Computed values

Within DFT (PBEsol), the band of the Hf-Cl stretch of Cl bonded to Hf (the lower in wavenumber of 2 such; one mode per cell) at the reacting site after the step S-H* + HfCl4 → S-HfCl3* + HCl on Ge(100)-2×1 saturated with one SH and one H per dimer (SH groups aligned on one side of the row) (1.3 nm² cell) (remark: the product may have lower forms) is found to have a ⟨d⟩ of the stretching bonds of 2.384 Å.